First-principles data

Task: estimate the r2SCAN ΔSCF on r2SCAN+rVV10 geometries result for a C atom (in C3H7ClSi; bonded to 2 H, C and Si) of reacted Si(nPr)Cl3 (split into C3H7ClSi (on Co) and 2 × Cl (on Co)) on bare Co(0001) (coverage 1.19 per nm²) (remark: not checked against measurements; other products may be lower).
Answer: core-level C 1s binding-energy shift (relative to C bonded to 2 H, C and Si in gaseous Si(nPr)Cl3, after adding the adsorbate-free surface's work function) -1.73 eV, initial-state part of the C 1s shift (relative to C bonded to 2 H, C and Si in gaseous Si(nPr)Cl3, after adding the adsorbate-free surface's work function) 0.29 eV and final-state (screening) part of the C 1s shift (relative to C bonded to 2 H, C and Si in gaseous Si(nPr)Cl3, after adding the adsorbate-free surface's work function) -2.02 eV

Q: What does r2SCAN+rVV10 on r2SCAN geometries give for the recoil ejection of F from the surface of Si(111):H (1 H per top Si) after H → F exchange at 5.2 sites/nm² (PKA: outermost F with 1 F–Si bond to the surface, direction: outward normal, cell: 1.15 nm², temperature: 0 K) (remark: the same calculation in r2SCAN missed its lab check on differences between elements' cohesive energies)?
A: The energy required to fully detach neutral F without re-optimisation of any atomic positions is 5.81 eV.

Q: What does harmonic transition-state theory on optB88-vdW//rev-vdW-DF2 give for the reaction Co(tmeda)* → Co(CH3N(CH3)CH2CHN(CH3)CH3)* + H* on Si-terminated CoSi2(111) (tmeda: tetramethylethylenediamine) (remark: the same calculation in rev-vdW-DF2 missed its lab check on barriers; the barrier may be too low, as DFT didn't follow the whole path)?
A: The log10 of the forward rate constant in s⁻¹ at 200 °C is 4.0, the log10 of the forward rate constant in s⁻¹ at 300 °C is 5.6, the log10 of the forward rate constant in s⁻¹ at 400 °C is 6.8 and the base-10 logarithm of the per-site reverse rate constant in s⁻¹ at 300 °C and unit coverages is 4.7.

Q: What does DFT-HSE06 give for N_O in c-indium sesquioxide (charge 0, spin 1/2, about C1 symmetry, nucleus: O with 4 In at 2.15 to 2.25 Å, 2.89 Å from the atom with the most spin)?
A: The a_iso(¹⁷O) is -6.66 MHz, the ¹⁷O dipolar hyperfine coupling T (A∥ = a_iso + 2T) is -6.38 MHz, the CQ(¹⁷O) is 2.33 MHz, the ηQ is 0.69, the ∫(ρ↑ − ρ↓) dV over the atom's Voronoi cell is 0.033 electrons and the net s-electron spin within the atom's projector augmented-wave sphere is 0.001 electrons.

Q: What does ωB97M(2)//PBE0-D3(BJ) give for the gas-phase reaction Ru(EtCp)2 + NH3 → Ru(EtCp)(NH2) + EtCpH (remark: not checked against measurements)?
A: The reaction enthalpy at 298 K is 324.0 kJ/mol.

Q: What does DFT-HSE06 give for a Ge dangling bond (backed by two Si and one Ge) with added H near the interface of SiO2 on relaxed Si0.75Ge0.25(001) (distance from interface 1 into the Si0.75Ge0.25: 1.4 Å) (remark: one site in one model; a lower structure may be missing; this method missed its lab check)?
A: The binding energy (positive if bound) relative to interstitial H 8.6 Å into the Si0.75Ge0.25 (Fermi level at the VBM of Si0.75Ge0.25) is 1.63 eV, the binding energy (positive if bound) relative to interstitial H 8.6 Å into the Si0.75Ge0.25 (Fermi level at mid-gap of Si0.75Ge0.25) is 2.30 eV and the binding energy (positive if bound) relative to interstitial H 8.6 Å into the Si0.75Ge0.25 (Fermi level at the CBM of Si0.75Ge0.25) is 1.61 eV.

Q: What does CCSD(T)//ωB97X-D3(BJ) give for the gas-phase conversion of TaF5 to Ta(SiHCl2)F4 via silylation by SiH2Cl2 with release of HF (remark: not checked against measurements)?
A: The enthalpy of reaction at 298 K is 179.7 kJ/mol.

Q: What does CCSD(T)//ωB97X-D3(BJ) give for the gas-phase ion-pair formation e⁻ + SiH2FI → SiH2F⁺ + I⁻ + e⁻ (remark: not checked against measurements)?
A: The 0 K thermochemical threshold energy is 8.35 eV.

Q: What does optB88-vdW//r2SCAN+rVV10 give for H2 adsorbed on bare TiN(100) slab (in-plane cell area 1.16 nm²) (remark: not checked against measurements)?
A: The molecular adsorption energy (negative if bound) is -0.13 eV.

Q: What does BEEF-vdW on rescaled rev-vdW-DF2 geometries give for one sulfur atom substituting for silicon in the uppermost plane of the silicon-terminated (112) face of tetragonal MoSi2 (S moves off-site on relaxation) (remark: the same calculation in rev-vdW-DF2 missed its lab check on pure metals)?
A: The substitution energy of S for Si (S referenced to gas-phase H2S minus H2, Si to solid Si) is -0.59 eV and the seg. energy (ref. like site at depth 4.4 Å, negative favors this site) is -1.70 eV.

Task: estimate the PBEsol ΔSCF on r2SCAN+rVV10 geometries result for an N atom (bonded to 3 F, and to Hf of the surface) of intact adsorbed NF3 on HfO2(-111) (monoclinic, hydroxylated, 2.3 terminal OH nm⁻² + 2.3 bridging OH nm⁻²) (adsorption density 0.76 nm⁻²) (remark: not checked against measurements; at best metastable, as a reacted form is lower; less sure, as electrons probably drifted into a level that the hole pulls down).
Answer: XPS chemical shift of N 1s vs. N bonded to 3 F in NF3(g) -1.89 eV

Task: estimate the transition-state theory on r2SCAN-D4//PBE0-D3(BJ) with Lindemann falloff result for the gas-phase reaction Sc(Me-amd)3 → Sc(CH3NC(CH2)NCH3)(Me-amd) + HMe-amd (HMe-amd: N,N'-dimethylacetamidine, Me-amd: N,N'-dimethylacetamidinate) (remark: the same calculation in ωB97M-V missed its lab check on main-group rates; the saddle lies below the separated products).
Answer: log10 of the upper-bound rate coefficient in s⁻¹ (300 °C, 100 Pa N2 buffer gas) -6.2